DFT results

formula & symmetry & method & result \\
\hline
ordered Na$_{0.5}$Li$_{0.5}$TaO$_{3}$ & #155 & MACE-MPA-0 (machine-learned potential) & G$_{Hill}$ 85.79 GPa; aggregate Young's modulus Y (VRH) 213.8 GPa; single-crystal elastic constant C11 264.4 GPa; single-crystal elastic constant C12 55.97 GPa; single-crystal elastic constant C13 92.30 GPa; single-crystal elastic constant C33 256.1 GPa \\
C2 Si1 Ti1 & #186 & DFT-PBE & G$_{Hill}$ 75.55 GPa; aggregate Young's modulus Y (VRH) 198.8 GPa; single-crystal elastic constant C11 332.8 GPa; single-crystal elastic constant C12 110.3 GPa; single-crystal elastic constant C13 94.50 GPa \\